According to DD-PBE0 on HSE06 geometries, the scandium–lithium complex (Sc_Hf–Li_i) in m-HfO2 (charge +1, spin 1/2, about C1 symmetry, nucleus: Hf with 7 O at 2.03 to 2.27 Å, 2.27 Å from the atom with the most spin) has a spin density integrated over the atom's Voronoi cell of -0.009 electrons. According to r2SCAN with HSE06 band edges, a palladium dopant on a zirconium site (PdZr) in ordered PbZr0.5Ti0.5O3 [R3m] has a zero-phonon line for electron capture in charge state 0 of 2.04 eV, an E_rel (e⁻ capture at q = 0) of 1.21 eV, an average phonon energy for electron capture in charge state 0 of 63 meV, a classical CC-diagram barrier to nonradiative electron trapping by a defect of charge 0 of 0.14 eV and an emission linewidth at room temperature for electron capture by the 0 charge state of 0.71 eV. At the LDA level, polar orthorhombic HfO2 (space group 29) with cation-site La at 6.25% and compensating O vacancies on 1.56% of the O sublattice ((111) film with εxx = εyy = -2% in the film plane, one Hf30La2O63 SQS supercell, homogeneous reversal via space group Pbcm, O atoms traversing the cation planes) (remark: the same calculation in r2SCAN+rVV10 missed its lab check; real films switch at far lower fields) shows an intrinsic coercive field for forward switching, from the steepest slope of the energy path of 16.7 MV/cm and an intrinsic coercive field for backward switching, from the steepest slope of the energy path of 16.7 MV/cm. At the HSE06 on r2SCAN geometries level, a Ga atom (bonded to 4 O; 3.63 Å from the defect) at an O vacancy (charge +2; the missing O was bonded to 2 Ga and 2 Zn; nearest metals Zn at 2.1 Å, Ga at 2.5 Å, Zn at 2.5 Å, Ga at 3.3 Å and Ga at 3.3 Å) in amorphous mixed oxide of indium, gallium and zinc in the atomic proportions 1:3:6 (remark: such values missed their lab check; a learned potential made the glass; includes a lasting rearrangement of the glass) shows a nuclear quadrupole coupling constant C_Q of ⁷¹Ga of -18.9 MHz.